First-principles data

According to DD-r²SCAN, a Li(Al) center in α-Al₂O₃ (total spin moment of 0 μB in the 0 charge state and 1 μB in the -1 charge state) (remark: a lower electronic state was found; one vibration describes it poorly; such values missed their lab check) has a S (q = 0, from the q = -1 geometry) of 25, an accepting-mode phonon energy ħΩ for charge state 0, along the 0/-1 configuration coordinate of 113 meV, a S (q = -1, from the q = 0 geometry) of 110, an accepting-mode phonon energy ħΩ for charge state -1, along the 0/-1 configuration coordinate of 54 meV and a full width at half maximum of the emission band at 0 K for electron capture at charge 0 of 1.40 eV.